Calculated properties

Within DFT (PBE), Nd4Te3S4 in C2/m (remark: 4f moments left out) is found to have a net magnetic moment μ of 0.00 μB/atom.

Within DFT (PBEsol), Li₂AuBi in F4̄3m is found to have a net magnetic moment μ of 0.00 μB/atom.